First-principles data

When interstitial O in Al2SbAs [P-4m2] (an ordered alloy) is calculated with DD-RSH-CAM, the distance between O and its nearest neighbor Al in the +1 charge state is 1.80 Å, the distance between O and its nearest neighbor Al in the 0 charge state is 1.79 Å, the distance between O and its nearest neighbor Al in the -1 charge state is 1.82 Å and the distance between O and its nearest neighbor Al in the -2 charge state is 1.99 Å.